Simulation summary

We ran PBEsol on a neutral palladium vacancy (site 2 of 4) in tetragonal NbPd$_9$Al$_2$ in P4/mmm (48-atom host supercell, chemical potentials taken from the elemental phases) and found that its E$_{form}$ is 1.82 eV.

We ran PBEsol on a neutral Se vacancy (site 1 of 2) in MgCd5Se2Te4 in P3m1 (36-atom cell, from the pure elements) and found that its E$_{form}$ is 2.83 eV.

We ran PBEsol on a neutral carbon vacancy (site 1 of 2) in monoclinic W$_4$Mo$_2$C$_3$ in Cm (27-atom host supercell, chemical potentials taken from the elemental phases) and found that its E$_{form}$ is 0.75 eV.

We ran PET-OMAD-S (machine-learned potential) on a neutral strontium vacancy in tetragonal ordered SrPd$_2$Ge$_{1.5}$Si$_{0.5}$ in P$\bar{4}$m2 (30-atom host supercell, chemical potentials taken from the elemental phases) and found that its E$_{form}$ is 3.43 eV.

We ran AM05 on a neutral zirconium vacancy in trigonal ZrNb$_2$MoN$_4$ in P3m1 (32-atom host supercell, chemical potentials taken from the elemental phases) (remark: doubtful: it includes the strain energy of another functional's geometry) and found that its E$_{form}$ is 1.48 eV.

We ran r²SCAN on a neutral interstitial boron atom in tetragonal Sc$_2$AlSi$_2$ in P4/mbm (30-atom host supercell, chemical potentials taken from the elemental phases) and found that its E$_{form}$ is 0.98 eV.

When a neutral phosphorus vacancy (site 3 of 4) in orthorhombic ordered In$_{0.125}$Ga$_{0.875}$P in Amm2 (32-atom host supercell, chemical potentials taken from the elemental phases) is calculated with PET-MAD-S 1.6 (machine-learned potential), the E$_{form}$ is 3.58 eV.

When a neutral copper-on-cobalt antisite defect in cubic TaCo$_4$Cu in F$\bar{4}$3m (24-atom host supercell, chemical potentials taken from the elemental phases) is calculated with HSE06 (remark: doubtful: it includes the strain energy of another functional's geometry), the E$_{form}$ is 0.28 eV.